Relaxed structures from a DFT study of these cases:
- bis(cyclopentadienyl)ruthenium adsorbed on α-cristobalite SiO2(101) with 4.9 Cl per nm²
- the reaction RuCp2 → Ru(C5H5)* + C5H5* (opening one of the surface's Si-O bonds; RuCp2 = bis(cyclopentadienyl)ruthenium) on α-cristobalite SiO2(101) with 4.9 Cl per nm²

They can include metastable forms and reference structures, such as a clean host or a free molecule. Learned potentials proposed many of the starting structures, and made any amorphous part.

A slab (C10Cl8H18O56RuSi32), relaxed in r2SCAN+rVV10 with the first 40 atoms held:
125
Lattice="12.8567 0 0 -2.0524 12.6918 0 0 0 30" pbc="T T F"
H 7.08 2.814 6
H 3.353 5.987 6
H -0.375 9.16 6
H 8.755 12.333 6
H 1.73 0.184 6.474
H 10.859 3.357 6.474
H 7.132 6.53 6.474
H 3.405 9.703 6.474
O 5.86 1.102 7.332
O 2.133 4.275 7.332
O 11.262 7.448 7.332
O 7.535 10.621 7.332
Si 6.589 2.542 7.355
Si 2.862 5.715 7.355
Si -0.866 8.888 7.355
Si 8.264 12.061 7.355
Si 2.254 0.294 7.843
O 9.266 0.518 7.774
Si 11.383 3.467 7.843
O 5.539 3.691 7.774
Si 7.656 6.64 7.843
O 1.812 6.864 7.774
Si 3.929 9.813 7.843
O 10.942 10.037 7.774
O 0 2.816 7.898
O 9.129 5.989 7.898
O 5.402 9.162 7.898
O 1.675 12.335 7.898
Si 5.232 0.017 8.345
O 2.383 1.84 8.29
Si 1.505 3.19 8.345
O 11.512 5.013 8.29
Si 10.634 6.363 8.345
O 7.785 8.186 8.29
Si 6.907 9.536 8.345
O 4.058 11.358 8.29
O 7.806 2.577 8.414
O 4.078 5.75 8.414
O 0.351 8.923 8.414
O 9.48 12.096 8.414
Si 9.103 1.718 8.842
Si 5.376 4.892 8.845
Si 1.65 8.064 8.845
Si 10.778 11.238 8.842
O 10.407 2.674 8.866
O 6.681 5.845 8.865
O 2.952 9.022 8.865
O -0.775 12.194 8.866
O 5.267 0.638 9.835
O 1.538 3.814 9.837
O 10.66 6.987 9.836
O 6.944 10.184 9.828
O 8.9 1.115 10.322
O 5.172 4.298 10.33
O 1.465 7.457 10.328
O 10.577 10.632 10.321
Si 4.766 0.386 11.347
Si 1.04 3.563 11.35
Si 10.163 6.73 11.349
O 5.71 8.45 11.302
Si 6.433 9.895 11.332
O 0.307 2.126 11.399
O 9.442 5.288 11.401
O 1.969 11.648 11.402
O 11.04 0.615 11.789
Si 9.562 1.267 11.788
O 3.73 1.552 11.757
O 7.307 3.792 11.798
Si 5.834 4.457 11.797
O 0 4.72 11.773
O 3.591 6.967 11.839
Si 2.117 7.623 11.8
O 9.119 7.88 11.78
O -0.149 10.13 11.802
Si -1.622 10.792 11.787
O 5.384 11.034 11.791
O 9.702 2.82 12.205
O 5.986 6.009 12.211
O 2.256 9.181 12.195
O -1.469 12.348 12.191
Si 12.522 0.972 12.319
Si 8.791 4.142 12.327
Si 5.091 7.347 12.307
Si 1.335 10.493 12.326
O 6.017 0.447 12.364
O 2.289 3.626 12.373
O 11.416 6.806 12.363
O 7.672 9.948 12.367
O 8.618 0.488 12.832
Si 3.572 2.755 12.825
O 4.887 3.685 12.847
Si -0.165 5.937 12.827
O 1.153 6.863 12.844
Si 8.963 9.1 12.831
O 10.275 10.035 12.833
Si 5.24 12.265 12.832
Cl 5.122 8.089 14.178
Cl 12.441 1.567 14.251
Cl 8.71 4.747 14.256
Cl 1.261 11.081 14.26
H 2.69 5.157 14.524
Cl 3.296 2.03 14.684
Cl -0.448 5.239 14.696
Cl 8.722 8.418 14.712
Cl 4.957 11.619 14.72
C 3.123 5.627 15.393
H 4.978 4.427 15.769
H 1.674 7.28 15.822
C 4.33 5.241 16.055
C 2.579 6.754 16.084
H 0.858 2.907 16.616
C 4.53 6.13 17.155
C 3.45 7.065 17.172
Ru 2.656 5.049 17.433
C 1.254 3.387 17.497
H 5.357 6.103 17.848
H 3.11 2.205 17.924
H -0.228 5.018 17.9
H 3.315 7.866 17.882
C 2.45 3.018 18.187
C 0.682 4.507 18.174
C 2.616 3.91 19.29
C 1.524 4.831 19.282
H 3.423 3.889 20.006
H 1.361 5.628 19.991

A slab (C10Cl8H18O56RuSi32), relaxed in r2SCAN+rVV10 with the first 40 atoms held:
125
Lattice="12.8567 0 0 -2.0524 12.6918 0 0 0 30" pbc="T T F"
H 7.08 2.814 6
H 3.353 5.987 6
H -0.375 9.16 6
H 8.755 12.333 6
H 1.73 0.184 6.474
H 10.859 3.357 6.474
H 7.132 6.53 6.474
H 3.405 9.703 6.474
O 5.86 1.102 7.332
O 2.133 4.275 7.332
O 11.262 7.448 7.332
O 7.535 10.621 7.332
Si 6.589 2.542 7.355
Si 2.862 5.715 7.355
Si -0.866 8.888 7.355
Si 8.264 12.061 7.355
Si 2.254 0.294 7.843
O 9.266 0.518 7.774
Si 11.383 3.467 7.843
O 5.539 3.691 7.774
Si 7.656 6.64 7.843
O 1.812 6.864 7.774
Si 3.929 9.813 7.843
O 10.942 10.037 7.774
O 0 2.816 7.898
O 9.129 5.989 7.898
O 5.402 9.162 7.898
O 1.675 12.335 7.898
Si 5.232 0.017 8.345
O 2.383 1.84 8.29
Si 1.505 3.19 8.345
O 11.512 5.013 8.29
Si 10.634 6.363 8.345
O 7.785 8.186 8.29
Si 6.907 9.536 8.345
O 4.058 11.358 8.29
O 7.806 2.577 8.414
O 4.078 5.75 8.414
O 0.351 8.923 8.414
O 9.48 12.096 8.414
Si 9.103 1.718 8.842
Si 5.376 4.892 8.845
Si 1.65 8.064 8.845
Si 10.778 11.238 8.842
O 10.407 2.674 8.866
O 6.681 5.845 8.865
O 2.952 9.022 8.865
O -0.775 12.194 8.866
O 5.267 0.638 9.835
O 1.537 3.815 9.837
O 10.661 6.987 9.837
O 6.945 10.186 9.827
O 8.9 1.114 10.322
O 5.172 4.298 10.33
O 1.465 7.457 10.328
O 10.577 10.632 10.321
Si 4.767 0.383 11.346
Si 10.165 6.727 11.349
O 5.714 8.444 11.293
Si 6.434 9.891 11.33
O 0.31 2.123 11.398
Si 1.041 3.56 11.35
O 9.447 5.283 11.4
O 1.97 11.645 11.399
O 11.041 0.613 11.789
Si 9.562 1.263 11.788
O 3.73 1.548 11.759
O 7.309 3.792 11.796
Si 5.835 4.455 11.796
O 0 4.716 11.778
O 3.593 6.967 11.836
Si 2.118 7.621 11.8
O 9.119 7.875 11.782
O -0.149 10.128 11.801
Si -1.622 10.789 11.788
O 5.383 11.027 11.793
O 9.701 2.816 12.208
O 5.986 6.007 12.212
O 2.257 9.179 12.196
O -1.469 12.345 12.194
Si 12.524 0.97 12.319
Si 8.793 4.14 12.326
Si 5.094 7.346 12.302
Si 1.335 10.491 12.325
O 6.018 0.442 12.363
O 2.291 3.625 12.371
O 11.419 6.804 12.363
O 7.672 9.943 12.366
O 8.619 0.481 12.831
Si 3.573 2.753 12.825
O 4.89 3.681 12.846
Si -0.163 5.935 12.829
O 1.156 6.86 12.843
Si 8.963 9.096 12.832
O 10.275 10.031 12.833
Si 5.24 12.26 12.833
Cl 5.129 8.1 14.168
Cl 12.444 1.569 14.251
Cl 8.712 4.747 14.254
Cl 1.262 11.083 14.258
H 2.679 5.157 14.52
Cl 3.294 2.031 14.685
Cl -0.446 5.244 14.7
Cl 8.722 8.417 14.714
Cl 4.956 11.619 14.722
C 3.131 5.631 15.378
H 4.987 4.424 15.725
H 1.7 7.296 15.822
C 4.349 5.244 16.018
C 2.607 6.766 16.071
H 0.836 2.968 16.662
C 4.576 6.14 17.107
C 3.501 7.08 17.139
Ru 2.702 5.071 17.429
C 1.27 3.438 17.531
H 5.417 6.114 17.783
H 3.387 7.889 17.844
H 3.112 2.216 17.898
H -0.166 5.097 17.986
C 2.478 3.041 18.183
C 0.742 4.567 18.229
C 2.697 3.926 19.283
C 1.625 4.869 19.312
H 3.525 3.885 19.974
H 1.5 5.666 20.028

A slab (C10Cl8H18O56RuSi32), relaxed in r2SCAN+rVV10 with the first 40 atoms held:
125
Lattice="12.8567 0 0 -2.0524 12.6918 0 0 0 30" pbc="T T F"
H 7.08 2.814 6
H 3.353 5.987 6
H -0.375 9.16 6
H 8.755 12.333 6
H 1.73 0.184 6.474
H 10.859 3.357 6.474
H 7.132 6.53 6.474
H 3.405 9.703 6.474
O 5.86 1.102 7.332
O 2.133 4.275 7.332
O 11.262 7.448 7.332
O 7.535 10.621 7.332
Si 6.589 2.542 7.355
Si 2.862 5.715 7.355
Si -0.866 8.888 7.355
Si 8.264 12.061 7.355
Si 2.254 0.294 7.843
O 9.266 0.518 7.774
Si 11.383 3.467 7.843
O 5.539 3.691 7.774
Si 7.656 6.64 7.843
O 1.812 6.864 7.774
Si 3.929 9.813 7.843
O 10.942 10.037 7.774
O 0 2.816 7.898
O 9.129 5.989 7.898
O 5.402 9.162 7.898
O 1.675 12.335 7.898
Si 5.232 0.017 8.345
O 2.383 1.84 8.29
Si 1.505 3.19 8.345
O 11.512 5.013 8.29
Si 10.634 6.363 8.345
O 7.785 8.186 8.29
Si 6.907 9.536 8.345
O 4.058 11.358 8.29
O 7.806 2.577 8.414
O 4.078 5.75 8.414
O 0.351 8.923 8.414
O 9.48 12.096 8.414
Si 9.104 1.719 8.842
Si 5.376 4.891 8.844
Si 1.649 8.065 8.843
Si 10.778 11.238 8.843
O 10.407 2.674 8.866
O 6.679 5.847 8.866
O 2.953 9.02 8.865
O -0.775 12.193 8.865
O 5.267 0.645 9.835
O 1.535 3.827 9.83
O 10.668 6.996 9.834
O 6.936 10.162 9.836
O 8.908 1.113 10.323
O 5.178 4.287 10.326
O 1.453 7.461 10.324
O 10.582 10.632 10.323
Si 1.045 3.57 11.344
Si 10.171 6.739 11.346
Si 4.774 0.397 11.35
O 0.322 2.129 11.386
O 9.435 5.303 11.378
O 5.715 8.478 11.41
Si 6.447 9.914 11.354
O 1.996 11.649 11.405
O 11.054 0.622 11.793
Si 9.58 1.28 11.783
O 3.731 1.552 11.772
O 7.318 3.787 11.798
Si 5.843 4.447 11.791
O -0.002 4.719 11.779
O 3.592 6.963 11.798
Si 2.117 7.622 11.789
O 9.132 7.895 11.78
O -0.13 10.138 11.791
Si -1.605 10.796 11.786
O 5.41 11.074 11.782
O 9.726 2.837 12.182
O 5.992 6.003 12.194
O 2.268 9.179 12.192
O -1.455 12.353 12.183
Si 12.541 0.98 12.318
Si 8.805 4.153 12.312
Si 5.075 7.32 12.328
Si 1.352 10.495 12.324
O 6.029 0.473 12.365
O 2.302 3.648 12.352
O 11.419 6.8 12.369
O 7.703 9.985 12.366
O 8.631 0.523 12.842
Si 3.568 2.768 12.828
O 4.897 3.682 12.848
Si -0.155 5.938 12.832
O 1.164 6.864 12.84
Si 8.981 9.116 12.831
O 10.303 10.036 12.841
Si 5.254 12.295 12.831
Cl 12.477 1.582 14.243
Cl 8.748 4.755 14.239
Cl 5.001 7.91 14.261
Cl 1.274 11.09 14.255
Cl 3.254 2.074 14.69
Cl -0.423 5.252 14.708
Cl 8.701 8.432 14.707
Cl 4.973 11.615 14.707
H 9.554 1.234 15.21
H 6.287 2.753 15.177
C 9.62 1.389 16.275
C 6.305 2.791 16.256
H 10.428 3.472 16.443
H 7.056 4.86 16.678
H 5.542 0.77 16.846
C 10.08 2.574 16.93
C 6.713 3.907 17.05
C 5.907 1.742 17.141
H 6.833 12.136 17.108
C 9.262 0.44 17.282
Ru 8.005 2.205 17.477
C 10.001 2.358 18.34
C 6.571 3.546 18.425
C 6.072 2.209 18.481
C 9.496 1.039 18.557
H 10.28 3.065 19.107
H 6.795 4.176 19.271
H 5.855 1.65 19.378
H 9.326 0.575 19.516

A slab (C10Cl8H18O56RuSi32), relaxed in r2SCAN+rVV10 with the first 40 atoms held:
125
Lattice="12.8567 0 0 -2.0524 12.6918 0 0 0 30" pbc="T T F"
H 7.08 2.814 6
H 3.353 5.987 6
H -0.375 9.16 6
H 8.755 12.333 6
H 1.73 0.184 6.474
H 10.859 3.357 6.474
H 7.132 6.53 6.474
H 3.405 9.703 6.474
O 5.86 1.102 7.332
O 2.133 4.275 7.332
O 11.262 7.448 7.332
O 7.535 10.621 7.332
Si 6.589 2.542 7.355
Si 2.862 5.715 7.355
Si -0.866 8.888 7.355
Si 8.264 12.061 7.355
Si 2.254 0.294 7.843
O 9.266 0.518 7.774
Si 11.383 3.467 7.843
O 5.539 3.691 7.774
Si 7.656 6.64 7.843
O 1.812 6.864 7.774
Si 3.929 9.813 7.843
O 10.942 10.037 7.774
O 0 2.816 7.898
O 9.129 5.989 7.898
O 5.402 9.162 7.898
O 1.675 12.335 7.898
Si 5.232 0.017 8.345
O 2.383 1.84 8.29
Si 1.505 3.19 8.345
O 11.512 5.013 8.29
Si 10.634 6.363 8.345
O 7.785 8.186 8.29
Si 6.907 9.536 8.345
O 4.058 11.358 8.29
O 7.806 2.577 8.414
O 4.078 5.75 8.414
O 0.351 8.923 8.414
O 9.48 12.096 8.414
Si 9.103 1.718 8.843
Si 5.376 4.892 8.844
Si 1.649 8.065 8.843
Si 10.778 11.238 8.843
O 10.407 2.674 8.866
O 6.68 5.847 8.866
O 2.953 9.019 8.866
O -0.775 12.193 8.865
O 5.278 0.647 9.831
O 1.54 3.814 9.838
O 10.663 6.989 9.836
O 6.94 10.17 9.833
O 8.905 1.114 10.325
O 5.176 4.291 10.326
O 1.446 7.465 10.325
O 10.577 10.633 10.324
Si 4.771 0.385 11.339
Si 6.446 9.905 11.346
O 0.306 2.125 11.393
Si 1.046 3.559 11.352
O 9.445 5.295 11.403
Si 10.174 6.734 11.351
O 5.724 8.462 11.374
O 1.987 11.638 11.367
O 11.041 0.614 11.801
Si 9.566 1.272 11.791
O 3.729 1.543 11.753
O 7.314 3.791 11.797
Si 5.837 4.446 11.793
O 0.008 4.718 11.781
O 3.59 6.965 11.783
Si 2.116 7.625 11.787
O 9.131 7.886 11.785
O -0.138 10.135 11.79
Si -1.612 10.794 11.787
O 5.399 11.051 11.787
O 9.712 2.828 12.199
O 5.982 6 12.205
O 2.261 9.179 12.199
O -1.465 12.35 12.191
Si 12.527 0.974 12.322
Si 8.798 4.146 12.326
Si 5.074 7.325 12.311
Si 1.346 10.501 12.311
O 6.014 0.446 12.367
O 2.292 3.617 12.377
O 11.431 6.806 12.362
O 7.696 9.972 12.366
O 8.615 0.507 12.839
Si 3.574 2.743 12.828
O 4.888 3.677 12.843
Si -0.149 5.938 12.83
O 1.172 6.86 12.844
Si 8.976 9.108 12.833
O 10.296 10.031 12.841
Si 5.243 12.275 12.834
Cl 4.985 7.956 14.228
Cl 1.278 11.133 14.227
Cl 12.461 1.579 14.251
Cl 8.72 4.748 14.255
Cl 3.311 2.008 14.681
Cl -0.432 5.258 14.706
Cl 8.699 8.426 14.71
Cl 4.968 11.601 14.714
H 3.419 5.249 15.053
H 1.481 8.237 15.231
C 3.461 5.199 16.131
C 1.615 8.274 16.301
H 3.561 9.36 16.532
H 5.403 6.21 16.61
H 1.57 4.126 16.66
C 2.478 4.61 16.983
C 4.51 5.713 16.955
C 2.721 8.862 16.99
H -0.212 7.235 17.075
C 0.72 7.739 17.278
Ru 2.643 6.731 17.433
C 2.916 4.764 18.334
C 4.17 5.447 18.316
C 2.511 8.685 18.393
C 1.275 7.991 18.57
H 2.392 4.421 19.213
H 4.762 5.708 19.18
H 3.168 9.021 19.179
H 0.835 7.712 19.514

A slab (C10Cl8H18O56RuSi32), relaxed in r2SCAN+rVV10 with the first 40 atoms held:
125
Lattice="12.8567 0 0 -2.0524 12.6918 0 0 0 30" pbc="T T F"
H 7.08 2.814 6
H 3.353 5.987 6
H -0.375 9.16 6
H 8.755 12.333 6
H 1.73 0.184 6.474
H 10.859 3.357 6.474
H 7.132 6.53 6.474
H 3.405 9.703 6.474
O 5.86 1.102 7.332
O 2.133 4.275 7.332
O 11.262 7.448 7.332
O 7.535 10.621 7.332
Si 6.589 2.542 7.355
Si 2.862 5.715 7.355
Si -0.866 8.888 7.355
Si 8.264 12.061 7.355
Si 2.254 0.294 7.843
O 9.266 0.518 7.774
Si 11.383 3.467 7.843
O 5.539 3.691 7.774
Si 7.656 6.64 7.843
O 1.812 6.864 7.774
Si 3.929 9.813 7.843
O 10.942 10.037 7.774
O 0 2.816 7.898
O 9.129 5.989 7.898
O 5.402 9.162 7.898
O 1.675 12.335 7.898
Si 5.232 0.017 8.345
O 2.383 1.84 8.29
Si 1.505 3.19 8.345
O 11.512 5.013 8.29
Si 10.634 6.363 8.345
O 7.785 8.186 8.29
Si 6.907 9.536 8.345
O 4.058 11.358 8.29
O 7.806 2.577 8.414
O 4.078 5.75 8.414
O 0.351 8.923 8.414
O 9.48 12.096 8.414
Si 9.103 1.718 8.843
Si 5.376 4.892 8.844
Si 1.648 8.064 8.842
Si 10.778 11.238 8.843
O 10.407 2.674 8.866
O 6.68 5.846 8.865
O 2.952 9.019 8.866
O -0.775 12.193 8.866
O 5.269 0.635 9.837
O 1.542 3.813 9.838
O 10.661 6.988 9.836
O 6.948 10.188 9.826
O 8.905 1.115 10.325
O 5.175 4.295 10.328
O 1.444 7.455 10.321
O 10.581 10.633 10.324
O 5.728 8.448 11.3
Si 6.442 9.897 11.329
Si 4.771 0.388 11.351
O 0.32 2.12 11.397
Si 1.054 3.557 11.355
O 9.465 5.283 11.41
Si 10.18 6.728 11.353
O 1.973 11.649 11.409
O 11.049 0.615 11.792
Si 9.569 1.262 11.791
O 3.74 1.556 11.762
O 7.318 3.797 11.789
Si 5.84 4.45 11.793
O 0.01 4.712 11.784
O 3.595 6.96 11.775
Si 2.121 7.617 11.779
O 9.131 7.871 11.792
O -0.142 10.127 11.804
Si -1.616 10.789 11.791
O 5.388 11.028 11.792
O 9.705 2.815 12.213
O 5.988 6.006 12.205
O 2.265 9.174 12.178
O -1.465 12.344 12.2
Si 12.531 0.972 12.323
Si 8.8 4.14 12.329
Si 5.084 7.337 12.274
Si 1.343 10.486 12.325
O 6.025 0.442 12.366
O 2.3 3.624 12.379
O 11.444 6.812 12.355
O 7.682 9.948 12.362
O 8.626 0.478 12.833
Si 3.581 2.754 12.841
O 4.899 3.683 12.848
Si -0.144 5.937 12.827
O 1.185 6.85 12.844
Si 8.969 9.098 12.834
O 10.283 10.028 12.838
Si 5.245 12.259 12.834
Cl 5.031 8.049 14.16
Cl 12.456 1.579 14.251
Cl 8.709 4.747 14.257
Cl 1.282 11.052 14.266
Cl 3.314 2.007 14.687
Cl -0.447 5.264 14.703
Cl 8.697 8.424 14.715
Cl 4.967 11.602 14.72
H 2.893 5.819 14.831
H 5.519 5.39 15.348
C 3.306 5.358 15.717
C 4.691 5.133 15.991
H 3.178 9.07 16.381
C 2.552 4.858 16.824
H 1.478 4.876 16.919
H 5.768 8.626 17.017
C 4.791 4.497 17.265
C 3.542 8.602 17.284
Ru 3.861 6.457 17.508
C 4.911 8.365 17.618
H 5.706 4.193 17.751
C 3.47 4.328 17.78
C 2.735 8.116 18.358
H 1.658 8.152 18.407
H 3.21 3.877 18.726
C 4.949 7.734 18.899
H 5.838 7.432 19.43
C 3.605 7.58 19.357
H 3.299 7.139 20.293

A slab (C10Cl8H18O56RuSi32), relaxed in r2SCAN+rVV10 with the first 40 atoms held:
125
Lattice="12.8567 0 0 -2.0524 12.6918 0 0 0 30" pbc="T T F"
H 7.08 2.814 6
H 3.353 5.987 6
H -0.375 9.16 6
H 8.755 12.333 6
H 1.73 0.184 6.474
H 10.859 3.357 6.474
H 7.132 6.53 6.474
H 3.405 9.703 6.474
O 5.86 1.102 7.332
O 2.133 4.275 7.332
O 11.262 7.448 7.332
O 7.535 10.621 7.332
Si 6.589 2.542 7.355
Si 2.862 5.715 7.355
Si -0.866 8.888 7.355
Si 8.264 12.061 7.355
Si 2.254 0.294 7.843
O 9.266 0.518 7.774
Si 11.383 3.467 7.843
O 5.539 3.691 7.774
Si 7.656 6.64 7.843
O 1.812 6.864 7.774
Si 3.929 9.813 7.843
O 10.942 10.037 7.774
O 0 2.816 7.898
O 9.129 5.989 7.898
O 5.402 9.162 7.898
O 1.675 12.335 7.898
Si 5.232 0.017 8.345
O 2.383 1.84 8.29
Si 1.505 3.19 8.345
O 11.512 5.013 8.29
Si 10.634 6.363 8.345
O 7.785 8.186 8.29
Si 6.907 9.536 8.345
O 4.058 11.358 8.29
O 7.806 2.577 8.414
O 4.078 5.75 8.414
O 0.351 8.923 8.414
O 9.48 12.096 8.414
Si 9.103 1.718 8.843
Si 5.376 4.892 8.844
Si 1.648 8.065 8.842
Si 10.778 11.238 8.843
O 10.407 2.674 8.866
O 6.68 5.847 8.866
O 2.953 9.019 8.866
O -0.775 12.193 8.866
O 5.277 0.647 9.832
O 1.541 3.813 9.838
O 10.663 6.988 9.836
O 6.941 10.172 9.833
O 8.905 1.115 10.324
O 5.175 4.292 10.327
O 1.443 7.465 10.325
O 10.577 10.633 10.324
Si 4.769 0.384 11.339
Si 6.445 9.904 11.344
O 0.304 2.126 11.393
Si 1.045 3.558 11.352
O 9.447 5.294 11.406
Si 10.174 6.733 11.352
O 5.723 8.46 11.365
O 1.983 11.638 11.366
O 11.04 0.614 11.801
Si 9.565 1.271 11.791
O 3.727 1.543 11.753
O 7.313 3.794 11.797
Si 5.836 4.447 11.794
O 0.008 4.719 11.778
O 3.588 6.965 11.779
Si 2.115 7.624 11.786
O 9.131 7.886 11.784
O -0.14 10.133 11.793
Si -1.614 10.793 11.788
O 5.396 11.048 11.787
O 9.71 2.826 12.201
O 5.98 6.002 12.208
O 2.259 9.179 12.198
O -1.466 12.35 12.191
Si 12.525 0.974 12.322
Si 8.797 4.146 12.328
Si 5.072 7.327 12.307
Si 1.345 10.501 12.311
O 6.011 0.443 12.368
O 2.291 3.617 12.377
O 11.431 6.807 12.364
O 7.693 9.969 12.366
O 8.613 0.505 12.838
Si 3.573 2.743 12.828
O 4.887 3.677 12.842
Si -0.15 5.937 12.829
O 1.172 6.859 12.844
Si 8.974 9.107 12.833
O 10.292 10.032 12.842
Si 5.241 12.273 12.833
Cl 4.979 7.971 14.218
Cl 1.28 11.133 14.227
Cl 12.46 1.577 14.251
Cl 8.718 4.747 14.258
Cl 3.309 2.012 14.682
Cl -0.431 5.25 14.703
Cl 8.696 8.425 14.71
Cl 4.967 11.601 14.714
H 3.411 5.244 15.069
H 1.46 8.216 15.236
C 3.485 5.215 16.146
C 1.609 8.268 16.304
H 3.537 9.394 16.493
H 5.426 6.258 16.552
H 1.623 4.126 16.749
C 4.549 5.757 16.931
C 2.533 4.629 17.037
C 2.713 8.885 16.97
H -0.188 7.208 17.115
C 0.737 7.732 17.3
Ru 2.679 6.759 17.441
C 4.251 5.514 18.305
C 3.006 4.816 18.372
C 2.525 8.724 18.377
C 1.304 8.011 18.58
H 4.862 5.803 19.146
H 3.186 9.082 19.15
H 2.512 4.484 19.272
H 0.882 7.734 19.534
